DFT results

Formula	Space group	System	measured	Functional	Result
Nb2CTe(100) surface	Imm2, orthorhombic	film 6.4 angstroms in thickness	-	GGA-PBEsol	density of states N(E) averaged over approximately EF ± 0.2 eV 0.544 states/eV per atom
YNi2Si2(100) surface	I4/mmm, tetragonal	film 4.0 angstroms in thickness	-	GGA-PBE	density of states N(E) averaged over approximately EF ± 0.2 eV 0.783 states/eV per atom
NbMoN2	P-6m2	(11-20) surface, 5.9 Å film	-	GGA-PBEsol	density of states N(E) averaged over approximately EF ± 0.2 eV 0.462 states/eV per atom
AlCu(110) surface	P4/mmm, tetragonal	film 6.0 angstroms in thickness	-	RPBE+D3	density of states N(E) averaged over approximately EF ± 0.2 eV 0.362 states/eV per atom
Fe3Al	Fm-3m	-	ordered moment 2.16 μB (DO3, for Fe, 298 K, Fe_II site (8 Fe neighbours), spin moment, neutron diffraction)	DFT-LDA	density of states N(E) averaged over approximately EF ± 0.2 eV 0.933 states/eV per atom; Fermi-surface average of vF 2.288 10⁵ m/s; spin polarisation of the electronic states near the Fermi level -27.84 %; maximum spin magnetic moment on a single atom 2.306 μB
FeB-type LaSi(010) surface	-	film 7.9 angstroms in thickness	-	GGA-PBEsol	density of states N(E) averaged over approximately EF ± 0.2 eV 0.780 states/eV per atom
TaNb	-	(010) film, about 14 Å thick ({110} on the underlying cubic axes), with V for the outermost Nb	-	PW91	density of states N(E) averaged over approximately EF ± 0.2 eV 1.497 states/eV per atom
TaNbAsP(010) surface	Imm2, orthorhombic	film 10.2 angstroms in thickness	-	r2SCAN+SOC	density of states N(E) averaged over approximately EF ± 0.2 eV 0.482 states/eV per atom
Ta2NbTe6(010) surface	C2/m, monoclinic	film 3.6 angstroms in thickness	-	r2SCAN meta-GGA	density of states N(E) averaged over approximately EF ± 0.2 eV 0.646 states/eV per atom
In6Al(100) surface	C2/m, monoclinic	film 5.8 angstroms in thickness	-	DFT-LDA	density of states N(E) averaged over approximately EF ± 0.2 eV 0.524 states/eV per atom
ZrTaC2(110) surface	P4/mmm, tetragonal	film 9.2 angstroms in thickness	-	PW91	density of states N(E) averaged over approximately EF ± 0.2 eV 0.230 states/eV per atom
LiNb2O5(010) surface	Pmmn, orthorhombic	film 18.2 angstroms in thickness	-	r2SCAN meta-GGA	density of states N(E) averaged over approximately EF ± 0.2 eV 0.164 states/eV per atom
MnP-type NiGe(010) surface	-	film 6.9 angstroms in thickness	-	WC	density of states N(E) averaged over approximately EF ± 0.2 eV 0.468 states/eV per atom
CoCu2	-	thin film exposing the (0001) face, ≈13-Å-thick layer, film plane {111} in the underlying cubic frame, outermost Cu exchanged for Au	-	DFT-LDA	density of states N(E) averaged over approximately EF ± 0.2 eV 0.991 states/eV per atom; spin polarisation of the electronic states near the Fermi level -70.05 %; maximum spin magnetic moment on a single atom 1.625 μB
LaNiZn(10-10) surface	P-62m, hexagonal	film 18.9 angstroms in thickness	-	GGA-PBE	density of states N(E) averaged over approximately EF ± 0.2 eV 0.796 states/eV per atom
CoNiGeSi	P21	(001) surface, 13.8 Å film	-	GGA-PBEsol	density of states N(E) averaged over approximately EF ± 0.2 eV 0.497 states/eV per atom
TiPtSi2	Pmc2_1, orthorhombic	-	-	GGA-PBE	density of states N(E) averaged over approximately EF ± 0.2 eV 0.446 states/eV per atom
Co2Ni2Cu	-	thin film exposing the (001) face, thickness ≈ 12 Å, indices referred to the ordered cell, Ir substituted for the outermost Co	-	GGA-PBE	density of states N(E) averaged over approximately EF ± 0.2 eV 1.300 states/eV per atom; spin polarisation of the electronic states near the Fermi level -42.25 %; maximum spin magnetic moment on a single atom 1.663 μB
PtNiSi2(010) surface	Pmc2_1, orthorhombic	film 17.4 angstroms in thickness	-	PBE+rVV10L	density of states N(E) averaged over approximately EF ± 0.2 eV 0.423 states/eV per atom
Pd3Ni(001) surface	C2/c, monoclinic	film 8.8 angstroms in thickness	-	vdW-DF-cx	density of states N(E) averaged over approximately EF ± 0.2 eV 1.716 states/eV per atom; spin polarisation of the electronic states near the Fermi level -61.26 %; maximum spin magnetic moment on a single atom 0.944 μB
HfZr2N3(001) surface	Immm, orthorhombic	film 4.9 angstroms in thickness	-	GGA-PBE	density of states N(E) averaged over approximately EF ± 0.2 eV 0.686 states/eV per atom
PdSi(001) surface	P2_13, cubic	film 9.7 angstroms in thickness	-	GGA-PBEsol	density of states N(E) averaged over approximately EF ± 0.2 eV 0.363 states/eV per atom
WMo3SeTe7	Pm, monoclinic	2D form, number of layers: 2	-	PBE+D3(BJ)	density of states N(E) averaged over approximately EF ± 0.2 eV 0.312 states/eV per atom
C49 TiSi2(100) surface	-	film 3.5 angstroms in thickness	-	GGA-PBEsol	density of states N(E) averaged over approximately EF ± 0.2 eV 1.228 states/eV per atom
MoGaAs	I4mm	(100) surface, 4.9 Å film	-	GGA-PBEsol	density of states N(E) averaged over approximately EF ± 0.2 eV 0.565 states/eV per atom
Ru3Cu(11-20) surface	P-6m2, hexagonal	film 5.4 angstroms in thickness	-	GGA-PBE	density of states N(E) averaged over approximately EF ± 0.2 eV 1.406 states/eV per atom
rhombohedral Ni3S2(0001) surface	-	film 7.0 angstroms in thickness	-	GGA-PBEsol	density of states N(E) averaged over approximately EF ± 0.2 eV 1.083 states/eV per atom
FePdNi	Imm2, orthorhombic	-	-	DFT-LDA	density of states N(E) averaged over approximately EF ± 0.2 eV 0.750 states/eV per atom; Fermi-surface average of vF 3.649 10⁵ m/s; spin polarisation of the electronic states near the Fermi level -56.47 %; maximum spin magnetic moment on a single atom 2.821 μB
NbTiGe2	Cmmm, orthorhombic	-	-	r2SCAN meta-GGA	density of states N(E) averaged over approximately EF ± 0.2 eV 0.498 states/eV per atom
ordered NiGe0.5Si0.5(010) surface	P2_1/m, monoclinic	film 10.1 angstroms in thickness	-	GGA-PBEsol	density of states N(E) averaged over approximately EF ± 0.2 eV 0.390 states/eV per atom
CrNb2CN2	Imm2	(010) surface, 4.3 Å film	-	r2SCAN meta-GGA	density of states N(E) averaged over approximately EF ± 0.2 eV 0.380 states/eV per atom; spin polarisation of the electronic states near the Fermi level -45.48 %; maximum spin magnetic moment on a single atom 3.048 μB
NbWS4	Pmma, orthorhombic	2D form, number of layers: 2	-	optB88-vdW	density of states N(E) averaged over approximately EF ± 0.2 eV 0.495 states/eV per atom